{"compound": "Sr3Sn2O7", "space_group": "Cmcm", "method": "r²SCAN+rVV10", "computed widest gap in the density of states around E_F [eV]": 3.216, "computed energy separation between the highest filled and lowest empty states [eV]": 3.216}
{"compound": "Y6ZnGeN8", "space_group": "P-42m, no. 111", "system": "neutral Y interstitial, 32 atoms per supercell", "method": "r²SCAN", "remark": "doubtful: the moment doesn't fit the electron count, so bands are partly filled on this k-mesh", "computed widest gap in the density of states around E_F [eV]": 0.881, "computed energy separation between the highest filled and lowest empty states [eV]": 0.000}